Calculated properties

At the PBEsol level, Ni3Pd(110) in Pmmm, no. 47 (8.3 Å thick layer) shows a surface energy of 1.99 J/m2. At the revPBE level, the (001) surface of HfZrO4 in P21/m (7.1 Å film) (remark: doubtful: the cells may differ in a second way, such as a distortion that only some of them made, so their differences needn't come from the stated change) shows an ionization energy of 5.81 eV. According to LDA, the (11-20) surface of NaFeO2 in R-3m (8.6 Å film) (remark: doubtful) has a spin polarisation near the Fermi level of -70.07 %. According to PBE, ordered K0.5Rb0.5MnF3 in Fm-3m, no. 225 (remark: not the ground state; doubtful) has a hole mass (harmonic mean over directions) of 1.179 m_e, a shear modulus (Hill average) of 27.24 GPa, a Young's modulus (Hill average) of 70.88 GPa, a Poisson's ratio (Hill average) of 0.301, a longitudinal speed of sound in a polycrystal of 5.085 km/s and a transverse speed of sound in a polycrystal of 2.712 km/s.